MFM capacitor at V = 0 (film: Pca21 Hf0.5Zr0.5O2 (001), both electrodes: TaN (111) with Ta termination), 8 cation planes thick, ordered alloy, rock-salt TaN strained to fit the film, abrupt single-domain model, polarization counted from cubic fluorite, with 1/2 O added and 1/2 H added for each outermost cation at its top interface, polarized toward the top interface | LDA on r2SCAN+rVV10 geometries (remark: not checked against measurements; an electrode reconstructed; an electrode reconstructed in the reference capacitor) | shift of the top interface's electron barrier from the stoichiometric interface's -0.49 eV
short-circuited TiN(111)/Al0.67Sc0.33N(0001)/TiN(111) capacitor with a wurtzite film and Ti-terminated electrodes, 8 cation planes thick, ordered alloy with zigzag chains of the rarer cation, rock-salt TiN strained to fit the film, single domain, with Si in place of all the outermost cations at its top interface, polarized away from the top interface | PBEsol on r2SCAN+rVV10 geometries (remark: not checked against measurements; the electrode is strained by up to 5.6%; an interface reacted; carriers spilled into the film in r2SCAN+rVV10, so barriers and fields reflect a pinned band edge, not the interface) | shift of the top interface's electron barrier from the stoichiometric interface's -1.02 eV
a shorted capacitor of polar (Pca21) Hf0.5Zr0.5O2 (001) between W(110) electrodes, 8 cation planes thick, ordered alloy, bcc W strained to fit the film, abrupt single-domain model, polarization counted from cubic fluorite, with Y in place of all the outermost cations and 1/2 O removed for each outermost cation at its top interface, polarized toward the top interface | PBEsol on r2SCAN+rVV10 geometries (remark: not checked against measurements) | shift of the top interface's electron barrier from the stoichiometric interface's -0.87 eV
a shorted capacitor of polar (Pca21) Hf0.5Zr0.5O2 (001) between Mo(110) electrodes, 8 cation planes thick, ordered alloy, bcc Mo strained to fit the film, abrupt single-domain model, polarization counted from cubic fluorite, with 1/2 O added and 1/2 H added for each outermost cation at its top interface, polarized toward the top interface | r2SCAN+rVV10 (remark: not checked against measurements) | shift of the top interface's electron barrier from the stoichiometric interface's 0.03 eV
MFM capacitor at V = 0 (film: Pca21 ZrO2 (001), both electrodes: TiN (111) with Ti termination), 8 cation planes thick, rock-salt TiN strained to fit the film, abrupt single-domain model, polarization counted from cubic fluorite, with 1 O removed for each outermost cation at its top interface, polarized away from the top interface | LDA on r2SCAN+rVV10 geometries (remark: not checked against measurements; a band edge is near the Fermi level in r2SCAN+rVV10, so carriers may spill into the film; electrons in the film probably pin an interface's barrier; a band edge is near the Fermi level in r2SCAN+rVV10, so carriers may spill into the film in the reference capacitor; electrons in the film probably pin an interface's barrier in the reference capacitor) | shift of the top interface's electron barrier from the stoichiometric interface's 0.22 eV
ferroelectric orthorhombic (Pca2_1) Hf0.5Zr0.5O2(001) sandwiched between short-circuited Si-terminated CoSi2(001) electrodes, 8 cation planes thick, ordered alloy, fluorite-type CoSi2 strained to fit the film, abrupt single-domain model, polarization counted from cubic fluorite, with 1/2 O removed for each outermost cation at its top interface, polarized away from the top interface | LDA on r2SCAN+rVV10 geometries (remark: not checked against measurements; the electrode is strained by up to 5.1%) | shift of the top interface's electron barrier from the stoichiometric interface's 0.22 eV
parallel-plate capacitor of wurtzite-type Al0.67Sc0.33N(0001) with both Mo(110) plates grounded, 8 cation planes thick, ordered alloy with zigzag chains of the rarer cation, bcc Mo strained to fit the film, single domain, with 1/3 O added for each outermost cation at its top interface, polarized toward the top interface | RPBE on r2SCAN+rVV10 geometries (remark: not checked against measurements; an interface reacted) | shift of the top interface's electron barrier from the stoichiometric interface's -0.17 eV
wurtzite-phase AlN (0001) layer between two grounded Ru (0001) contacts, 8 cation planes thick, hcp Ru strained to fit the film, abrupt single-domain model, with 1/3 N added for each outermost cation at its top interface, polarized away from the top interface | RPBE on r2SCAN+rVV10 geometries (remark: not checked against measurements; sensitive to the k-mesh in the reference capacitor) | shift of the top interface's electron barrier from the stoichiometric interface's -0.49 eV
MFM capacitor at 0 V (ferroelectric: Pca21 Hf0.5Zr0.5O2 (111), both electrodes: Pt (111)), 6 cation planes thick, ordered alloy, fcc Pt strained to fit the film, abrupt single-domain model, polarization counted from cubic fluorite, with La in place of all the outermost cations and 1/2 O removed for each outermost cation at its top interface, polarized away from the top interface | RPBE on r2SCAN+rVV10 geometries (remark: not checked against measurements; an electrode reconstructed in the reference capacitor) | shift of the top interface's electron barrier from the stoichiometric interface's 0.93 eV
MFM capacitor at V = 0 (film: Pca21 HfO2 (001), both electrodes: TiN (111) with Ti termination), 8 cation planes thick, rock-salt TiN strained to fit the film, abrupt single-domain model, polarization counted from cubic fluorite, with 1 O removed for each outermost cation at its top interface, polarized away from the top interface | LDA on r2SCAN+rVV10 geometries (remark: not checked against measurements) | shift of the top interface's electron barrier from the stoichiometric interface's 0.16 eV
MFM capacitor at 0 V (ferroelectric: tetragonal P4mm BaTiO3 (001), both electrodes: Pt (001)), 17 cation planes thick, ending in TiO2, fcc Pt strained to fit the film, abrupt single-domain model, with Al in place of all the outermost cations at its top interface, polarized toward the top interface | RPBE on r2SCAN+rVV10 geometries (remark: not checked against measurements; carriers spilled into the film in r2SCAN+rVV10, so barriers and fields reflect a pinned band edge, not the interface; carriers spilled into the film in r2SCAN+rVV10, so barriers and fields reflect a pinned band edge, not the interface in the reference capacitor) | shift of the top interface's electron barrier from the stoichiometric interface's 0.04 eV
parallel-plate capacitor of wurtzite-type Al0.67Sc0.33N(0001) with both Pt(111) plates grounded, 8 cation planes thick, ordered alloy with zigzag chains of the rarer cation, fcc Pt strained to fit the film, abrupt single-domain model, with Sc in place of all the outermost cations at its top interface, polarized toward the top interface | TASK on r2SCAN+rVV10 geometries (remark: not checked against measurements) | shift of the top interface's electron barrier from the stoichiometric interface's 0.91 eV
zero-bias MIM junction of FE HfO2(001) (Pca2_1) with W(110) on both sides, 8 cation planes thick, bcc W strained to fit the film, abrupt single-domain model, polarization counted from cubic fluorite, with 1/2 O added for each outermost cation at its top interface, polarized toward the top interface | LDA on r2SCAN+rVV10 geometries (remark: not checked against measurements) | shift of the top interface's electron barrier from the stoichiometric interface's -0.18 eV
a shorted capacitor of polar (Pca21) Hf0.5Zr0.5O2 (001) between Ti-ended TiN(111) electrodes, 8 cation planes thick, ordered alloy, rock-salt TiN strained to fit the film, abrupt single-domain model, polarization counted from cubic fluorite, with Ti in place of all the outermost cations at its top interface, polarized toward the top interface | RPBE on r2SCAN+rVV10 geometries (remark: not checked against measurements; sensitive to spin; electrons in the film probably pin an interface's barrier; the film became distorted at an interface; the reference film became distorted at an interface) | shift of the top interface's electron barrier from the stoichiometric interface's 0.26 eV
a shorted capacitor of polar (Pca21) Hf0.5Zr0.5O2 (001) between RuAl(110) electrodes, 8 cation planes thick, ordered alloy, CsCl-type RuAl strained to fit the film, abrupt single-domain model, polarization counted from cubic fluorite, with 1/2 O removed and 1/2 F added for each outermost cation at its top interface, polarized toward the top interface | r2SCAN+rVV10 (remark: not checked against measurements) | shift of the top interface's electron barrier from the stoichiometric interface's 0.58 eV
a shorted capacitor of polar (Pca21) Hf0.5Zr0.5O2 (111) between Ir(111) electrodes, 6 cation planes thick, ordered alloy, fcc Ir strained to fit the film, abrupt single-domain model, polarization counted from cubic fluorite, with 1/2 F added for each outermost cation at its top interface, polarized away from the top interface | PBEsol on r2SCAN+rVV10 geometries (remark: not checked against measurements) | shift of the top interface's electron barrier from the stoichiometric interface's 0.20 eV